Computed values

PBEsol predicts that Ho3NbO7 (P21/c) has a density of 8.02 g/cm³ and an energy relative to the most stable decomposition products of 59 meV/atom. In experiments on MgBr2 (P-3m1), the density is 3720 kg/m³, or 3.72 g/cm³ (298 K) and the cohesive energy is 222.9 kcal/mol. r²SCAN+rVV10 gives MgBr2 (P-3m1) a density of 3.85 g/cm³ and a crystal binding energy relative to isolated atoms of 3.30 eV per atom. r²SCAN+rVV10 gives monoclinic Sb2O2ClF (Pc) a density of 4.59 g/cm³ and a crystal binding energy relative to isolated atoms of 3.82 eV per atom. In the lab, Ga2MgO4 (spinel, Fd-3m) shows a density of 5.317 g/cm³ (single crystal, X-ray density). r2SCAN gives inverse spinel Ga2MgO4 (P4122) a density of 5.35 g/cm³, an energy relative to the most stable decomposition products of -53 meV/atom and a crystal binding energy relative to isolated atoms of 5.07 eV per atom. r2SCAN gives TiCo6Be2Ga3 (Immm) a density of 7.98 g/cm³, an energy relative to the most stable decomposition products of 35 meV/atom, a crystal binding energy relative to isolated atoms of 4.35 eV per atom and an electronic density of states at the Fermi level N(EF) of 0.27 per eV per atom. r2SCAN gives orthorhombic Ag3PS4 (Pmn21) a density of 4.66 g/cm³, an energy relative to the most stable decomposition products of -21 meV/atom and a crystal binding energy relative to isolated atoms of 3.24 eV per atom. In experiments on VYO4 (zircon, I41/amd), the density is 4.25 g/cm³ (calculated from X-ray cell). r²SCAN+rVV10 predicts that scheelite-type VYO4 has a density of 4.83 g/cm³, an energy relative to the most stable decomposition products of 8 meV/atom and a crystal binding energy relative to isolated atoms of 6.77 eV per atom. Experimentally, TaO2 (phase not stated) has a density of 10 g/cm³ (tetragonal). r2SCAN predicts that tetragonal TaO2 (I41/amd) has a density of 10.04 g/cm³, an energy relative to the most stable decomposition products of 113 meV/atom, a crystal binding energy relative to isolated atoms of 7.32 eV per atom and an electronic density of states at the Fermi level N(EF) of 0.21 per eV per atom. r2SCAN gives Tl3PO4 (P63) a density of 7.34 g/cm³, an energy relative to the most stable decomposition products of -190 meV/atom and a crystal binding energy relative to isolated atoms of 4.31 eV per atom. r2SCAN gives tetragonal Nb10Bi2O7 (I4/mmm) a density of 8.60 g/cm³, an energy relative to the most stable decomposition products of 102 meV/atom, a crystal binding energy relative to isolated atoms of 6.22 eV per atom and an electronic density of states at the Fermi level N(EF) of 0.35 per eV per atom. r²SCAN+D4 predicts that trigonal Hf3As2Se9 (P31m) has a density of 6.02 g/cm³ and an energy relative to the most stable decomposition products of 16 meV/atom. PBEsol gives hexagonal Al5Y3Si (P-62m) a density of 3.90 g/cm³, an energy relative to the most stable decomposition products of 63 meV/atom and an electronic density of states at the Fermi level N(EF) of 0.42 per eV per atom.